GaBNAs (space group P-6m2), at 2 GPa
functional: r2SCAN+D3(BJ)
unit cell dimension a: 3.265 Å
crystal density: 4.655 g/cm3
mean nearest-neighbour (NN) spacing: 1.885 Å
distance from boron to the closest atom in its first coordination shell: 1.885 Å
maximum first-shell bond length around boron: 1.885 Å
dilatation ΔV/V: -5.844 %

orthorhombic K2LiBi (space group Cmcm)
functional: DFT-PBEsol
volume: 36.4 Å³/atom

trigonal strontium hexafluoroplumbate(IV) (SrPbF6) (space group P312)
functional: DFT-PBEsol
elastic stiffness c33: 49.16 GPa
elastic stiffness c44: 28.32 GPa
Poisson's ratio (Voigt–Reuss–Hill average): 0.274
longitudinal wave speed cL in a polycrystal: 2.679 km/s
transverse elastic wave velocity in the polycrystal: 1.494 km/s
Debye temperature (elastic): 187.4 K

tetragonal GaAl4P2As3 (space group I-4m2), +0.75% strain applied along the [110] axis
functional: HISS
computed E_gap: 2.42 eV

Mg2Zn5Se7 (space group R3m)
functional: DFT-r2SCAN
remark: without LO-TO splitting
highest optical phonon frequency at Γ: 333 cm-1

orthorhombic La2PtZn (space group Amm2)
functional: rMS-RPBEl
electronic density of states near the Fermi level (within about 0.2 eV): 0.914 states/eV per atom
average vF: 2.772 10⁵ m/s

orthorhombic CoNiGaHg (space group Pmmm)
functional: MACE-MPA-0 (machine-learned potential)
remark: doubtful: it relaxed to a cell whose proportions differ from the given one's by over 8%
volume: 14.2 Å³/atom

rhombohedral ordered AlP0.75As0.25 (space group R3m)
functional: DFT-PBEsol
bulk modulus B0: 83 GPa